Simulation summary

* bare CoSi2(111), ending in a Si-Co-Si trilayer, As atom (bonded to 3 H, and to Co of the surface) of intact adsorbed AsH3, coverage 0.91 per nm²: RPBE ΔSCF on r2SCAN+rVV10 geometries (remark: not checked against measurements) arsenic 3d5/2 core-electron binding energy shift (ΔCEBE) from As bonded to 3 H in gaseous AsH$_{3}$, after addition of the work function of the surface without adsorbate -1.33 eV